Simulation summary

CaAu2Ga5 [Immm] by DFT (r2SCAN) -> theoretical E_g (with SOC) 0.00 eV
BaAuBi [P63/mmc] by hybrid DFT (HSE06) -> theoretical E_g (with SOC) 0.00 eV
VWP2 [Pmc21] by DFT (r2SCAN) -> theoretical E_g (with SOC) 0.00 eV
YSb4Te7 [P-3m1] by r2SCAN+rVV10 -> theoretical E_g (with SOC) 0.00 eV